Calculated properties

[r2SCAN] LaPbSbO6 in P312: mean electron mass = 0.51 m_e
[LDA] tetragonal Al3LaSi in I4mm, substitutional In on the Al site (5-fold site), 1-in-15 replacement: density of states within about 0.4 eV of the Fermi level = 0.468 states/eV per atom
[evGW0@r2SCAN] triclinic ordered Sn0.375Ge0.625Se0.125Te0.875 in P1 (remark: doubtful): computed widest gap near the Fermi level = 0.231 eV, computed gap between filled and empty levels = 0.231 eV
[r2SCAN+rVV10] Y2Fe3Al in P63/mmc, (10-10) surface, 13.4 Å film: surface energy = 1.45 J/m2
[PBEsol] monoclinic Rh8IrRuV2 in C2/m: energy of formation = -0.27 eV/atom
[PET-MAD-S 1.6 (machine-learned potential)] tetragonal BiZrSc in I4/mmm, substitutional Hf on the Zr site, 1-in-10 replacement: substitution energy = 0.32 eV
[r2SCAN] TaCo2Ni, (100) film, about 9 Å thick: density of states within about 0.2 eV of the Fermi level = 0.670 states/eV per atom, spin polarisation near the Fermi level = -22.24 %, largest spin moment on one atom = 1.984 μB
[HSE06] WRh2Cu in I4/mmm: computed band gap = 0.00 eV
[PBEsol] full-Heusler SnCo2Mn, substitutional Ga on the Co site, x_Ga = 25%: lattice constant a = 6.041 Å, mean distance from the doped site to its 8 nearest neighbours = 2.657 Å, change in volume per atom = 7.273 %
[AM05] Au3Cu2Ge in P4/mmm, Sb substituting for Ge, 1 in 4 (remark: doubtful): density of states within about 0.4 eV of the Fermi level = 0.343 states/eV per atom
[r2SCAN] rhombohedral Ba4N2FBr in R-3m, substitutional Ge on the N site, 1-in-8 replacement: lattice constant a = 4.143 Å, lattice constant c = 43.75 Å, mean distance from the doped site to its 6 nearest neighbours = 3.078 Å, change in volume per atom = 4.166 %
[HSE06] tetragonal YLaSbO2 in I4mm, (100)-oriented surface, thickness t = 9.8 Å (remark: doubtful: it includes the strain energy of another functional's geometry): surface energy = 0.83 J/m2
[r2SCAN] AlGaS3 in Cc: hole mass (harmonic mean over directions) = 0.775 m_e, shear modulus (Hill average) = 21.82 GPa, Young's modulus (Hill average) = 53.95 GPa, energy of mixing from Ga2S3 and Al2S3 in the I41md structure = 2.714 meV/atom, Poisson's ratio (Hill average) = 0.236, longitudinal speed of sound in a polycrystal = 4.880 km/s
[HSE06] SrTl2SnCl6 in R3: computed widest gap near the Fermi level = 4.321 eV, computed gap between filled and empty levels = 4.321 eV
[PET-OMat-S (machine-learned potential)] monoclinic Bi2SnLa in C2/m: volume = 30.4 Å³/atom
[SevenNet-l3i5 (machine-learned potential)] trigonal MoTa2Ti6 in P-3 (remark: doubtful): volume = 17.1 Å³/atom
[HSE06] rhombohedral BiTlAg2Cl6 in R3: computed widest gap near the Fermi level = 3.975 eV, computed gap between filled and empty levels = 3.975 eV
[r2SCAN] LiHg2GaTe4 in I-42m: volume = 32.7 Å³/atom
[PBEsol] tetragonal PdRhFe in P4/nmm, (100)-oriented surface, thickness t = 6.7 Å: density of states within about 0.2 eV of the Fermi level = 1.161 states/eV per atom, spin polarisation near the Fermi level = -11.12 %, largest spin moment on one atom = 3.073 μB
[PBEsol] rhombohedral SnPbPo2 in R-3m, (10-10)-oriented surface, thickness t = 8.0 Å: electron affinity = 4.03 eV
[LDA] tetragonal MoOBr4 in I4, substitutional F on the O site, 1-in-5 replacement: computed widest gap near the Fermi level = 0.556 eV, computed gap between filled and empty levels = 0.000 eV
[rMS-RPBEl] cubic Fe4VTa in F-43m (remark: doubtful): density of states within about 0.4 eV of the Fermi level = 0.969 states/eV per atom, spin polarisation near the Fermi level = -16.48 %, largest spin moment on one atom = 1.662 μB
[PBEsol] orthorhombic MoUB4 in Cmmm, substitutional Hf on the U site, 1-in-4 replacement: density of states within about 0.4 eV of the Fermi level = 0.690 states/eV per atom, largest spin moment on one atom = 0.000 μB
[PBEsol] cubic WTa in Fd-3m, (311)-oriented surface, thickness t = 3.9 Å: work function = 3.88 eV